DFT results

tetragonal SrCa2Pd2 (No. 127)
functional: MACE-MPA-0 (machine-learned potential)
heat of formation: -0.55 eV per atom

tetragonal VRuNiGa (No. 119)
functional: r²SCAN+rVV10
heat of formation: -0.38 eV per atom

cubic RbVN2 (No. 227), substitutional niobium impurity at the vanadium site, 25% Nb
functional: hybrid DFT (HSE06)
calculated largest E_g near the Fermi energy: 1.565 eV
calculated electronic gap between occupied and empty levels: 1.565 eV

rhombohedral Cd7S6Se (No. 160)
functional: DD-RSH-CAM
calculated largest E_g near the Fermi energy: 1.948 eV
calculated electronic gap between occupied and empty levels: 1.948 eV

triclinic TeSeF (No. 2)
functional: SevenNet-0+D3(BJ) (machine-learned potential)
remark: doubtful: it relaxed to a cell whose proportions differ from the given one's by over 8%
Hill shear modulus: 9.31 GPa
aggregate Young's modulus Y (VRH): 24.64 GPa
Poisson's ratio ν_H in the Hill approximation: 0.323

tetragonal Pd9ZnBi2 (No. 123), substitutional cadmium impurity at the palladium site (site 4 of 4), 5.56% Cd
functional: DFT-PBEsol
DOS within ~0.4 eV of E_F: 0.399 states/eV per atom

CaHg2 (P6/mmm), (11-20) surface, 7.3 Å film
functional: BLYP
work function Φ: 2.12 eV

tetragonal Y3PdZn2(110) slab (No. 123), 5.0 Å film
functional: SG4
work function Φ: 3.11 eV

tetragonal VPd2Au2(110) slab (No. 139), 3.9 Å film
functional: optB88-vdW
work function Φ: 5.23 eV

trigonal Ra2SrCd6As6 (No. 162)
functional: PET-MAD-S 1.6 (machine-learned potential)
Hill shear modulus: 22.89 GPa
aggregate Young's modulus Y (VRH): 59.16 GPa
ω_max(Γ) of the simulation cell: 178.8 cm-1
mixing energy relative to RaCd2As2 and SrCd2As2 in the P-3m1 structure: 11.16 meV/atom
Poisson's ratio ν_H in the Hill approximation: 0.292
v_L (polycrystal): 3.453 km s⁻¹

tetragonal PuIr2Si2(100) slab (No. 129), 8.2 Å film
functional: MACE-MPA-0 (machine-learned potential)
remark: not the ground state
surface formation energy: 1.61 J/m²

orthorhombic VW3Se8 (No. 25), neutral missing tungsten atom (site 3 of 3), 24-atom cell, from the pure elements
functional: MACE-MPA-0 (machine-learned potential)
remark: doubtful: it includes the strain energy of another functional's geometry
defect formation energy: 2.87 eV